First-principles data

TiSiC₂ (P3m1, no. 156); GGA-PBE; reciprocal of the direction-averaged inverse hole effective mass 0.383 mₑ
Na₂Te (Fm-3m, no. 225), at 4 GPa; GGA-PBEsol (remark: doubtful); reciprocal of the direction-averaged inverse hole effective mass 0.600 mₑ
AlB₂N₂P (I-4m2, no. 119), +2.4% biaxial strain in the (001) plane; GGA-PBEsol; reciprocal of the direction-averaged inverse hole effective mass 0.398 mₑ; Voigt–Reuss–Hill shear modulus 154.9 GPa; Young's modulus E in the Hill approximation 366.4 GPa; C11 419.1 GPa; C12 25.52 GPa
rock-salt CaSe (Fm-3m), at 3 GPa; r2SCAN meta-GGA; reciprocal of the direction-averaged inverse hole effective mass 0.414 mₑ